{"compound": "Mo3Se4S2", "system": "sheet", "method": "Stillinger-Weber (force field)", "remark": "doubtful: the cell and its end members may not have kept one structure", "alloy formation energy referenced to the corresponding MoSe2 and MoS2 sheets [meV/atom]": 9.763}
{"compound": "Mo3SeS5", "system": "2D slab", "method": "PET-OMAD-S (machine-learned potential)", "remark": "doubtful: the cell and its end members may not have kept one structure", "alloy formation energy referenced to the corresponding MoSe2 and MoS2 sheets [meV/atom]": -1.445}
{"compound": "Mo3Se5S", "system": "2D slab", "method": "PET-OMAD-S (machine-learned potential)", "remark": "doubtful: the cell and its end members may not have kept one structure", "alloy formation energy referenced to the corresponding MoSe2 and MoS2 sheets [meV/atom]": -0.620}
{"compound": "Mo3Se2S4", "system": "2D slab", "method": "Stillinger-Weber (force field)", "remark": "doubtful: the cell and its end members may not have kept one structure", "alloy formation energy referenced to the corresponding MoSe2 and MoS2 sheets [meV/atom]": 9.305}